Calculated properties

r2SCAN+rVV10 run on Y2Pd2O7 (space group Fd-3m) finished: magnetic moment per atom = 0.00 μB per atom
r2SCAN meta-GGA run on MgSi2O5 (space group No. 13) finished: magnetic moment per atom = 0.00 μB per atom
r2SCAN meta-GGA run on Ba2Pt2Al (space group C2/c) finished: magnetic moment per atom = 0.00 μB per atom
r2SCAN meta-GGA run on Ti6AlGe (titanium aluminum germanide) (space group No. 187) finished: magnetic moment per atom = 0.00 μB per atom
r2SCAN+rVV10 run on Rb3SnBr6 (space group R-3) finished: magnetic moment per atom = 0.00 μB per atom
DFT (PBEsol) run on Ac3MgIr intermetallic (space group No. 63) finished: magnetic moment per atom = 0.00 μB per atom
r2SCAN meta-GGA run on V13S16 (vanadium sulfide) (space group No. 2) finished: magnetic moment per atom = 0.00 μB per atom
rev-vdW-DF2 run on CuMgGaSe3 (space group Cc) finished: magnetic moment per atom = 0.00 μB per atom
r2SCAN meta-GGA run on In2Ta3S6 (indium tantalum sulfide) (space group No. 150) finished: magnetic moment per atom = 0.00 μB per atom
r2SCAN+U+rVV10 run on Ti2MoSi(PO4)6 (space group No. 146) finished: magnetic moment per atom = 0.00 μB per atom
r2SCAN meta-GGA run on PdThSe2 (palladium thorium selenide) (space group No. 14) finished: magnetic moment per atom = 0.00 μB per atom
r2SCAN meta-GGA run on ScInS2 (scandium indium sulfide) (space group No. 166) finished: magnetic moment per atom = 0.00 μB per atom
r2SCAN+rVV10 run on LaI2F (space group No. 87) finished: magnetic moment per atom = 0.00 μB per atom
r2SCAN meta-GGA run on KSbO3 (space group Fd-3m) finished: magnetic moment per atom = 0.00 μB per atom
HSEsol run on TlAg4Zn8Al3Te16 (space group No. 115) finished: magnetic moment per atom = 0.00 μB per atom
r2SCAN meta-GGA run on Rb5Ca2Y2TaO10 (space group No. 12) finished: magnetic moment per atom = 0.00 μB per atom